crystal & space group & system & theory & remark & result \\
\hline
Ti2N (dititanium nitride) & No. 136 & O trapped at a vacancy of N, O next to 6 Ti, including the vacancy's formation, O taken from O2 gas, removed N referred to the pure element & RPBE on rescaled r2SCAN geometries & not checked against measurements & energy of solution ΔE_sol (ZPE not included) -1.39 eV; impurity solution energy after r2SCAN zero-point correction -1.35 eV \\
3C-SiC (F-43m) at a substitutional Sb doping level of 7.6×10²⁰/cm³ (1.56% of C sites) & - & periodic array of neutral dopants, at the undoped r2SCAN lattice, no spin-orbit coupling & LAK on r2SCAN geometries & the same calculation in HSE06 missed its lab check & electron optical effective mass 0.347 m₀; unscreened free-carrier plasma energy 1.73 eV \\
the 180° domain wall on (11-20) in wurtzite GaN & - & the armchair inversion boundary, at +4% biaxial strain across the polar axis & HSE06 on r2SCAN+rVV10 geometries & not checked against measurements & DW energy 282.1 mJ/m²; ΔE‡ for a one-step displacement of the whole domain wall, per wall area 243.0 mJ/m² \\
PbBr⁻(g) → Pb⁻(g) + Br(g) & - & - & ωB97M-V//ωB97X-D3(BJ) & not checked against measurements & dissociation energy (T = 0 K) 3.59 eV \\
neighbouring upper- and lower-sublayer Se vacancies in free-standing monolayer 1T-PtSe2 & - & - & r2SCAN+rVV10 & depends on the cell's size; not checked against measurements & pair binding energy (neutral defects, positive if bound) -0.45 eV \\
single gas-phase pair of neutral Cr and Fe atoms & - & lowest electronic state found, relative to the separate atoms & scalar-relativistic ωB97M-V & not checked against measurements & energy relative to the separated atoms at R = 0.2 Å 11440.8 eV; energy relative to the separated atoms at R = 0.25 Å 6944.6 eV; energy relative to the separated atoms at R = 0.3 Å 4443.8 eV; energy relative to the separated atoms at R = 0.35 Å 2998.7 eV; energy relative to the separated atoms at R = 0.4 Å 2119.8 eV; energy relative to the separated atoms at R = 0.45 Å 1536.4 eV \\
single gas-phase pair of neutral Te and Bi atoms & - & lowest electronic state found, relative to the separate atoms & scalar-relativistic PBE0 & not checked against measurements & energy relative to the separated atoms at R = 0.9 Å 603.7 eV; energy relative to the separated atoms at R = 1 Å 384.0 eV; energy relative to the separated atoms at R = 1.1 Å 246.9 eV \\
cubic indium oxide & - & arsenic in an interstitial position, charge +3, no free-carrier scattering, 1e20 defects/cm³ & r2SCAN + T-matrix and Boltzmann transport & this method missed its lab check on dopants that give free carriers; the defect's scattering is probably a little low; rough, as an atom is too loosely held to be harmonic & mean phonon relaxation rate due to defect scattering at 0.5 THz 12 ns⁻¹; mean phonon relaxation rate due to defect scattering at 1 THz 410 ns⁻¹; mean phonon relaxation rate due to defect scattering at 1.5 THz 110 ns⁻¹; mean phonon relaxation rate due to defect scattering at 2 THz 130 ns⁻¹; mean phonon relaxation rate due to defect scattering at 3 THz 150 ns⁻¹; mean phonon relaxation rate due to defect scattering at 4 THz 140 ns⁻¹ \\